Simulation summary

Within r²SCAN ΔSCF on r²SCAN+rVV10 geometries, an O atom (in O3; bonded to O, and to Si of the surface) of reacted O3 (turned into ClO3 (with Cl from the slab, on Si)) on α-cristobalite SiO2(101) with 4.9 Cl per nm² (coverage 0.61 per nm²) (remark: its lab check passed, but had no case like this; other products may be lower) is found to have an initial-state contribution to the O 1s core-level shift relative to the substrate peak of 1.00 eV.
Ga_i near the a-Al2O3/a-InGaZn4O7 interface (depth of 4.6 Å in amorphous Al2O3 from interface 2, 4 O neighbor(s) in charge state +3, 1 O neighbor(s) in charge state +1) was studied in r2SCAN meta-GGA (remark: one site in one model; one charge is only metastable; includes a wider rearrangement of the stack; the defect moves or rebonds away from this site; not converged with the cell's size; its depth differs with its charge; the same calculation in HSE06 missed its lab check), where its Et − Ev (+3/+2), a-InGaZn4O7 equals 4.19 eV and its Et − Ev (+3/+1), a-InGaZn4O7 equals 2.89 eV.
Within HSE06-D3(BJ)//r²SCAN+rVV10, the reaction Zn(C2H5)2(g) → ZnC2H5* + C2H5* (dissociative adsorption; ZnC2H5 goes to the As atom and C2H5 to the Ga atom) at a threefold atom at the trench's edge and the dimer atom that it bears (bare Ga and bare As) on clean GaAs(001) beta2(2x4) (2.55 nm² simulation cell) (remark: not checked against measurements) is found to have an adsorption energy before reaction (negative if bound) of -1.27 eV and an E(product) − E(separated reactants) of -1.81 eV.
The band of the antisymmetric deformation of CH3 bonded to Si (6 modes per cell) at the reacting site after the step O-H* + SiMe3(NMe2) → O-SiMe3* + HNMe2 on amorphous InGaZnO4 with 6.9 OH/nm² (slab model with a cell area of 1.2 nm²) was studied in rev-vdW-DF2 (remark: such values missed their lab check in r2SCAN+rVV10; one small patch, and a learned potential made the glass; the product may have lower forms), where its ω_harm (intensity-weighted mean) equals 1406 cm^-1.